compound, system, functional, remark, "energy change from the stoichiometric interface (relative to N2 at 0 K, uncorrected) [eV per N added]"
a shorted capacitor of polar (Pca21) Hf0.5Zr0.5O2 (001) between O-ended RuO2(100) electrodes, "8 cation planes thick, ordered alloy, rutile RuO2 strained to fit the film, abrupt single-domain model, polarization counted from cubic fluorite, with 1/2 N added for each outermost cation at its top interface, polarized away from the top interface", PBEsol on r2SCAN+rVV10 geometries, not checked against measurements; an energy is sensitive to spin; the reference film became distorted at an interface; includes any change in the interface's reconstruction, 2.15
(0001)-oriented wurtzite-type AlN between Ru(0001) electrodes at zero bias, "8 cation planes thick, hcp Ru strained to fit the film, abrupt single-domain model, with 1/3 N added for each outermost cation at its top interface, polarized toward the top interface", PBEsol on r2SCAN+rVV10 geometries, not checked against measurements; includes any change in the interface's reconstruction, -1.07
parallel-plate capacitor of wurtzite-type AlN(0001) with both Pt(111) plates grounded, "8 cation planes thick, fcc Pt strained to fit the film, abrupt single-domain model, with 2/3 N added for each outermost cation at its top interface, polarized toward the top interface", LDA on r2SCAN+rVV10 geometries, not checked against measurements; an electrode reconstructed; an electrode reconstructed in the reference capacitor; includes any change in the interface's reconstruction, 0.63